Computed values

## PtAgCuNi in Pmmm
DFT (PBE) results
remark: doubtful
maximum local spin moment: 0.253 μ_B